| crystal | symmetry | functional | bulk modulus [GPa] |
|---|---|---|---|
| rhombohedral Al3MoSc2 | R-3m | DFT (r2SCAN) | 113 |
| B2 NiMn | Pm-3m | DFT (r2SCAN) | 152 |
| rhombohedral Pt2PdSc4 | R-3m | DFT (r2SCAN) | 117 |
| BiCuOTe | P4/nmm | r2SCAN+rVV10 | 81 |
| tetragonal SnLa2Se | I41/amd | r2SCAN+rVV10 | 59 |
| Ba2HgIn3 | Cm | DFT (r2SCAN) | 35 |
| Nb10Sn3Ge3 | Fmm2 | DFT (r2SCAN) | 174 |
| hexagonal Sn4Hf5 | P63/mcm | DFT (r2SCAN) | 119 |
| W2N3 | Cm | DFT (r2SCAN) | 287 |
| HfCuSiAs | P4/nmm | DFT (r2SCAN) | 136 |
| orthorhombic Ni3Y2B6 | Cmmm | DFT (r2SCAN) | 196 |
| monoclinic Zr2Y3N4 | C2/m | DFT (r2SCAN) | 160 |
| Ni3RuSi2 | Pmc21 | DFT (r2SCAN) | 234 |
| Rh2Ir | Cmcm | DFT (r2SCAN) | 315 |
| Fe3Pd4 | I4/mmm | DFT (r2SCAN) | 179 |
| trigonal Co3MnGe2 | P-3m1 | DFT (r2SCAN) | 193 |
| cubic Ni7Mn | Fm-3m | DFT (r2SCAN) | 205 |
| tetragonal MoHfN | P4/nmm | DFT (r2SCAN) | 268 |
| monoclinic ReSc3O | C2/m | DFT (r2SCAN) | 132 |
| orthorhombic ZnBaOS | Cmcm | DFT (r2SCAN) | 67 |
| cubic GaFeCo2 | Fm-3m | DFT (r2SCAN) | 203 |
| Sc3SnO | Pm-3m | DFT (r2SCAN) | 108 |
| TcFeAl | I4mm | DFT (r2SCAN) | 176 |
| Y3ScO6 | R-3 | DFT (r2SCAN) | 156 |